scission of surface-bound Ir(CH$_{2}$CHCH$_{2}$)$_{2}$ into surface-bound Ir(CH$_{2}$CHCH$_{2}$) and CH$_{2}$CHCH$_{2}$ on Ir(111) by harmonic transition-state theory on rev-vdW-DF2 (remark: this method missed its lab check on barriers; the saddle is mainly another motion than the bond's breaking) => lg(k$_{fwd}$/s⁻¹) at 200 °C 7.2, lg(k$_{fwd}$/s⁻¹) at 300 °C 8.2, lg(k$_{fwd}$/s⁻¹) at 400 °C 8.9, base-10 logarithm of the per-site reverse rate constant in s⁻¹ at 300 °C and unit coverages 5.4
reaction MoCp(CO)* → Mo(CO)* + (Cp)* on Mo(110) by harmonic transition-state theory on RPBE//rev-vdW-DF2 (remark: close to its periodic image, so may depend on the cell's size) => lg(k$_{fwd}$/s⁻¹) at 200 °C 2.4, lg(k$_{fwd}$/s⁻¹) at 300 °C 4.2, lg(k$_{fwd}$/s⁻¹) at 400 °C 5.5
the reaction CH3C(CH3)C(CH3)CH3* → CH3C(CH2)C(CH3)CH3* + H* on Ru(0001) by harmonic transition-state theory on rev-vdW-DF2 (remark: this method missed its lab check on barriers) => lg(k$_{fwd}$/s⁻¹) at 200 °C 11.0, lg(k$_{fwd}$/s⁻¹) at 300 °C 11.3, lg(k$_{fwd}$/s⁻¹) at 400 °C 11.4, base-10 logarithm of the per-site reverse rate constant in s⁻¹ at 300 °C and unit coverages 5.5, log10 of the reactive sticking probability at 300 °C 0.0
the reaction cyclo[CH(SiH3)CHCHCHCH]* → cyclo[CH(SiH2)CHCHCHCH]* + H* on Si/Ti-terminated C54-TiSi2(131) (axes a < b < c) by harmonic transition-state theory on RPBE//rev-vdW-DF2 => lg(k$_{fwd}$/s⁻¹) at 200 °C 13.0, lg(k$_{fwd}$/s⁻¹) at 300 °C 13.0, lg(k$_{fwd}$/s⁻¹) at 400 °C 13.1, log10 of the reactive sticking probability at 300 °C -0.6
surface reaction RhCl(CO)$_{2}$(ads) + Si(ads) → Rh(CO)$_{2}$(ads) + SiCl(ads) on Rh(111) bearing 9.9 preadsorbed Si per nm², surface cell area 1.01 nm² by harmonic transition-state theory on r²SCAN+rVV10//rev-vdW-DF2 (remark: the same calculation in rev-vdW-DF2 missed its lab check on clean surfaces' barriers; a pose with a barely broken bond is lower; an adsorbed state may be short-lived; it may split as it lands; the surface itself rearranges; the path may rise further; only an estimate, as no saddle converged; the slab's lower magnetic state isn't used; may be too fast, as any rise to the separated fragments isn't counted) => log10 of the site-normalized forward rate constant in s⁻¹ at unit coverages, 200 °C 11.3, log10 of the site-normalized forward rate constant in s⁻¹ at unit coverages, 300 °C 11.8, log10 of the site-normalized forward rate constant in s⁻¹ at unit coverages, 400 °C 12.2
decomposition of adsorbed Mo(NH)I$_{2}$ to adsorbed MoI$_{2}$ and NH over the Mo/N-terminated (001) surface of β-Mo$_{2}$N by harmonic transition-state theory on r²SCAN+rVV10//rev-vdW-DF2 (remark: the same calculation in rev-vdW-DF2 missed its lab check on barriers; the program warned about an electronic state) => lg(k$_{fwd}$/s⁻¹) at 200 °C 3.9, lg(k$_{fwd}$/s⁻¹) at 300 °C 5.4, lg(k$_{fwd}$/s⁻¹) at 400 °C 6.4, base-10 logarithm of the per-site reverse rate constant in s⁻¹ at 300 °C and unit coverages 7.2
reaction Ru(acac)* + H* → Ru* + Hacac* on Al-terminated RuAl(100), Hacac: acetylacetone (enol), acac: acetylacetonate by harmonic transition-state theory on r²SCAN+rVV10//rev-vdW-DF2 (remark: the same calculation in rev-vdW-DF2 missed its lab check on barriers; the barrier may be far too high, as the path may not begin at the reactant's lowest pose; only an estimate, as no saddle converged) => log10 of the site-normalized forward rate constant in s⁻¹ at unit coverages, 200 °C -4.9, log10 of the site-normalized forward rate constant in s⁻¹ at unit coverages, 300 °C -1.6, log10 of the site-normalized forward rate constant in s⁻¹ at unit coverages, 400 °C 0.7, base-10 logarithm of the per-site reverse rate constant in s⁻¹ at 300 °C and unit coverages 4.4